Computed values

Q: What does harmonic transition-state theory on r2SCAN+rVV10//rev-vdW-DF2 give for the reaction Ru(dmbd)(CO)* → Ru(CO)* + dmbd* on Ru(10-15) (dmbd: 2,3-dimethylbutadiene) (remark: the same calculation in rev-vdW-DF2 missed its lab check on barriers; the saddle has no imaginary mode on a rigid slab; the barrier may be too low, as DFT didn't follow the whole path)?
A: The log10 of the forward rate constant in s⁻¹ at 200 °C is 8.3, the log10 of the forward rate constant in s⁻¹ at 300 °C is 9.1, the log10 of the forward rate constant in s⁻¹ at 400 °C is 9.7 and the log10(k$_{rev}$/s⁻¹) at 300 °C, per site at unit coverages is 6.4.

Task: estimate the harmonic transition-state theory on r2SCAN+rVV10//rev-vdW-DF2 result for cyclo[C(CH$_{2}$CH$_{3}$)CH$_{2}$CH$_{2}$CH$_{2}$CH$_{2}$CH$_{2}$]* → cyclo[C(CH$_{2}$CH$_{3}$)CH$_{2}$CH$_{2}$CH$_{2}$CH$_{2}$CH]* + H* on Mo(111) (remark: the same calculation in rev-vdW-DF2 missed its lab check on barriers).
Answer: log10 of the forward rate constant in s⁻¹ at 200 °C 11.0, log10 of the forward rate constant in s⁻¹ at 300 °C 11.3, log10 of the forward rate constant in s⁻¹ at 400 °C 11.5 and log10(k$_{rev}$/s⁻¹) at 300 °C, per site at unit coverages 4.9